With r2SCAN, we obtain for Ga-doped SiGe (28% Ge, [Ga] = 10^19.45 cm⁻³) grown at 700 °C (remark: an upper limit) a log10 of the compensating charge concentration in cm⁻³ of 12.